Crystal & Method & Remark & Area-normalized resistance [fΩ m²] & Average reflection probability R for electrons incident from the (1 $\bar{4}$ 1) grain [%] & Average reflection probability R for electrons incident from the ($\bar{1}$1 $\bar{4}$ 5) grain [%] & Landauer conductance per unit area [×10¹⁵ S/m²] \\
\hline
asymmetric 35.4° grain boundary (1 -4 1)/(-11 -4 5) (Σ27) in fcc Ir & PBEsol + Landauer transport & the same calculation in r2SCAN missed its lab check; a form of nearly equal energy has another resistance & 0.610 & 56.0 & 55.2 & 0.9108 \\